We ran r²SCAN+rVV10 on tetragonal Sr6N2Po3 in I4/mmm, No. 139 and found that its mean Bader basin volume (Sr) is 20.8 Å³, its mean Bader basin volume (N) is 24.1 Å³ and its mean Bader basin volume (Po) is 58.7 Å³. We ran r2SCAN meta-GGA on tetragonal Sn2Rh2Ca in P4/nmm, No. 129 and found that its mean Bader basin volume (Ca) is 14.6 Å³, its mean Bader basin volume (Rh) is 23.8 Å³ and its mean Bader basin volume (Sn) is 22.2 Å³.